DFT-r2SCAN run on Zr₃AlS (Cmcm, #63), neutral antisite Al on the Zr sublattice (AlZr) (15-fold site), 30-atom supercell, referenced to the pure elements finished: formation enthalpy = 1.9 eV
rVV10 run on BaP2O4H4 (Ccce), neutral H vacancy, 44-atom cell finished: computed occupied-unoccupied gap = 1.266 eV